Computed values

CdZnW2O8 (P2), -1.5% biaxial strain in the (100) plane by PET-OMat-S (machine-learned potential) -> energy relative to the unstrained cell 3.455 meV/atom, mean in-plane stress, positive in tension -2.969 GPa
Sr3HfTiO7 (I4mm), -2.4% biaxial strain in the (001) plane by r2SCAN -> energy relative to the unstrained cell 18.02 meV/atom, mean in-plane stress, positive in tension -8.915 GPa
orthorhombic GaAl2Sb2As (Imm2, #44), biaxially strained by +1.5% in the (001) plane by CHGNet 0.3.0 (machine-learned potential) -> energy relative to the unstrained cell 0.910 meV/atom, mean in-plane stress, positive in tension 0.347 GPa
Al2NP (R3m), -3% uniaxial strain along [1-100], other dimensions held by MACE-MPA-0 (machine-learned potential) -> energy relative to the unstrained cell 7.476 meV/atom, uniaxial stress, positive in tension -5.293 GPa